DFT results

With PET-MAD-S 1.6 (machine-learned potential), we obtain for hexagonal LaAu3Al2 in #191 (remark: without LO-TO splitting) a highest phonon wavenumber at q = 0 (without LO–TO splitting) of 324 1/cm.
With DFT (LDA), we obtain for cubic Ir4N in #221 (remark: without LO-TO splitting) a highest phonon wavenumber at q = 0 (without LO–TO splitting) of 268 1/cm.